First-principles data

Formula & Case & Functional & Remark & Quadrupole coupling C_Q of ¹⁷O [MHz] & Field-gradient asymmetry η \\
\hline
amorphous InGaZnO4 (cooled at 270 K/ps) & O atom (bonded to 1 In, 1 Ga and 1 Zn; 3.64 Å from the defect) at interstitial H (charge -1; as a hydroxyl; nearest metals Ga at 2.4 Å, In at 2.6 Å, In at 2.6 Å, Zn at 3.0 Å and Ga at 3.2 Å) & r2SCAN & such values missed their lab check; a learned potential made the glass; it may ionize in a larger cell; metals trap two of the electrons, and in HSE06 such forms are almost never as stable as charge +1; includes a lasting rearrangement of the glass; the sign means little, as η is near 1 & -3.94 & 0.94 \\